Compound  System  Method  Remark  Mean Cl-Si ICOHP (added Cl bonded to 1 Si) [eV]  Mean Cl-Si bond order ICOBI (added Cl bonded to 1 Si)
Si(111)(2×2) + 5.2 Cl/nm², adsorbed on the bare adatom–rest-atom surface  1.53 nm² supercell  r²SCAN+rVV10  a rebuilt layer, which a real surface needn't reach; from a provisional projection  -7.01  0.89